Formula, Symmetry, Case, Method, Remark, Result
AgCuBeCl4, "I-4, No. 82", -, M06-SX, -, theoretical band gap 4.09 eV
Ge2Sn3C3, "Pm, No. 6", -, vdW-DF3-opt1, -, theoretical band gap 0.00 eV
ZnBeCu4Ge2Se6Te2, "Pm, No. 6", -, PET-MAD-S 1.6 (machine-learned potential), -, bulk modulus 61 GPa
CuPt, "Pmc21, No. 26", "Au incorporated on the Pt sublattice (next to 9 Cu and 3 Pt), substitution level 1/12", v2-sregTM, -, "near-Fermi-level density of states (DOS, window half-width ≈ 0.4 eV) 0.653 states/eV per atom"
Al2FeLa3O9, "P-3m1, No. 164", "neutral vacant La site (site 1 of 2), supercell size: 45 atoms, reference: pure elements", DFT (PBEsol), -, energy of formation 6.69 eV
AlZr6As2, -, "(10-10) thin film, ~13 Å thick, indexed on the ordered crystal's axes", HSE06 hybrid DFT, -, theoretical band gap 0.00 eV
BiHgRbBr6, "P312, No. 149", "neutral F interstitial, supercell size: 27 atoms, reference: pure elements", SCAN+rVV10, doubtful: it includes the strain energy of another functional's geometry, energy of formation -1.49 eV
PtTaS2Se2, "Cm, No. 8", "two-dimensional crystal, 3 ML", r2SCAN+D3(BJ), -, theoretical band gap 0.00 eV
Sb2ScBiSe3Te3, "Pm, No. 6", -, PBE0, doubtful: it includes the strain energy of another functional's geometry, enthalpy of mixing ΔH_mix from the R3m end members Sb2Sc2Se3Te3 and Sb2Bi2Se3Te3 -11.16 meV atom⁻¹
(100)-oriented AuKO2 surface, "Cmcm, No. 63", d_slab = 4.3 Å, DFT (PBEsol), -, CBM depth below vacuum 1.93 eV
ZnCs4As2, "R-3m, No. 166", -, HSE06 hybrid DFT, -, theoretical min. direct gap 1.531 eV; mh* (harmonic average over directions) 1.251 m_0
(001)-oriented Co6Fe5Si surface, "Immm, No. 71", d_slab = 17.7 Å, DFT (PBEsol), -, magnetization M 1.86 μ_B/atom
V3S4, "P63/m, No. 176", "Mo incorporated on the vanadium sublattice, substitution level 1/12", r2SCAN meta-GGA, -, a 9.123 Å; lattice constant c 3.221 Å; average of the 8 shortest interatomic distances from the doping site 2.504 Å; volume change per atom 1.028 %
Al2Ga2NP3, "Cm, No. 8", -, r2SCAN meta-GGA, -, electron effective mass 0.33 m_0
BiNa2SbTe4, "P2/m, No. 10", "neutral vacant Te site (next to 2 Bi, 3 Na and 1 Sb), supercell size: 32 atoms, reference: pure elements", optB86b-vdW, doubtful: it includes the strain energy of another functional's geometry, energy of formation 1.96 eV
Fe3Co2Ni7, Pm, "Ag substituting for Ni (site 3 of 4), 1 in 14", HSE06 hybrid DFT, doubtful: it includes the strain energy of another functional's geometry, substitution energy 1.57 eV
Cd2HgSSe2, P3m1, "Sb substituting for Se (next to 1 Cd and 3 Hg), 1 in 8", optB88-vdW, "doubtful: the moment doesn't fit the electron count, so bands are partly filled on this k-mesh", M_tot per cell 0.667 Bohr magnetons; maximum local spin moment 0.113 Bohr magnetons
Sn2Zn2SrBa, "P-3m1, No. 164", -, DFT (PBEsol), -, bulk modulus 41 GPa
AlIn2As2Sb, "I-4m2, No. 119", "Si incorporated on the As sublattice, substitution level 1/10", r2SCAN meta-GGA, doubtful, substitution energy 1.71 eV
Ag5Pd7, "Pmm2, No. 25", "neutral vacant Ag site (next to 5 Ag and 7 Pd), 36-atom supercell, Pd-rich conditions", HSE06 hybrid DFT, doubtful: it includes the strain energy of another functional's geometry, energy of formation 1.18 eV
TiV4Cr, C2/m, "neutral Ti vacancy, 24-atom cell", r2SCAN meta-GGA, -, "near-Fermi-level density of states (DOS, window half-width ≈ 0.4 eV) 1.371 states/eV per atom"
(010)-oriented Au2Rb2SeTe surface, "Amm2, No. 38", d_slab = 7.0 Å, HSEsol, "doubtful: the cells may differ in a second way, such as a distortion that only some of them made, so their differences needn't come from the stated change", theoretical min. direct gap 2.553 eV
Sc4Au3Sn, R-3m, "Ge substituting for Sn, 1 in 4", r2SCAN+SOC, -, "near-Fermi-level density of states (DOS, window half-width ≈ 0.4 eV) 0.645 states/eV per atom"
(010)-oriented ZnSr2NAs surface, "P21/m, No. 11", d_slab = 6.0 Å, r2SCAN meta-GGA, -, ionisation energy 3.58 eV